{"formula": "tantalum vanadium selenide TaVSe₅", "sg": "I4mm", "case": "at 1.5 GPa", "xc": "GGA-PBEsol", "dilatation ΔV/V [%]": -3.220}
{"formula": "MgInAlO4", "sg": "R3m", "case": "at 3 GPa", "xc": "GGA-PBE", "dilatation ΔV/V [%]": -1.832}
{"formula": "calcium bismuth tantalum oxide Ca₂BiTaO₆", "sg": "I4/m", "case": "at 2.5 GPa", "xc": "GGA-PBE", "dilatation ΔV/V [%]": -1.874}
{"formula": "WFeS₃Se", "sg": "P3m1", "case": "at 1.5 GPa", "xc": "rev-vdW-DF2", "dilatation ΔV/V [%]": -2.895}
{"formula": "ruthenium nickel silicide RuNiSi₂", "sg": "P4/mmm", "case": "at 6 GPa", "xc": "GGA-PBEsol", "dilatation ΔV/V [%]": -2.357}
{"formula": "cesium sodium indium iodide Cs₂NaInI₆", "sg": "P4/mmm", "case": "at 0.5 GPa", "xc": "GGA-PBEsol", "dilatation ΔV/V [%]": -3.315}
{"formula": "niobium tungsten sulfide NbW₃S₈", "sg": "P6̄m2", "case": "at 1.5 GPa", "xc": "PBE+D3(BJ)", "dilatation ΔV/V [%]": -2.500}
{"formula": "SnWO5", "sg": "I4mm", "case": "at 4 GPa", "xc": "GGA-PBEsol", "dilatation ΔV/V [%]": -3.459}
{"formula": "AlGaBN₃", "sg": "P3m1", "case": "at 6 GPa", "xc": "GGA-PBE", "dilatation ΔV/V [%]": -2.666}
{"formula": "ytterbium tin tungsten oxide YbSnWO₆", "sg": "P4mm", "case": "at 3 GPa", "xc": "GGA-PBEsol", "dilatation ΔV/V [%]": -1.614}
{"formula": "ordered W₀.₅Mo₀.₅S₁.₇₅Se₀.₂₅", "sg": "P3m1", "case": "at 0.5 GPa", "xc": "r2SCAN+D3(BJ)", "dilatation ΔV/V [%]": -1.045}
{"formula": "scheelite SrWO4", "sg": "I41/a", "case": "at 10 GPa", "xc": "GGA-PBEsol", "dilatation ΔV/V [%]": -10.35}